Computed values

r2SCAN gives the (0001) surface of VW8Mo4 (R-3m) (11.7 Å film) a ⟨d_NN⟩ of 2.621 Å, a film thickness measured between the outermost atomic centers of 10.41 Å and a min. internuclear distance of 2.504 Å.

PBEsol predicts that a (100) film of Cs3Rb2I5 (about 8 Å thick ({211} on the underlying cubic axes), with Tl for the outermost Cs) has an electron affinity χ of 3.3 eV.